Calculated properties

| Compound | System | Functional | Si-Ge Wiberg bond order (bond to the leaving group) | Intrinsic atomic orbital (IAO) charge on the Si center [e] | IAO charge on the leaving Ge [e] |
|---|---|---|---|---|---|
| second transition state in the aqueous oxidation of the Si-Ge bond of Si(GeH3)(OH)2-GeH3 (a cluster model of SiGe) by H2SO5 | 3 further explicit waters, etchant at 1 mol/L, its parts already together, multistep oxidation; at this point: Ge-O forms, Si-Ge breaks, O-O breaks and 2 H transfers | ωB97M-V/SMD//B3LYP-D4 | 0.76 | 1.21 | 0.17 |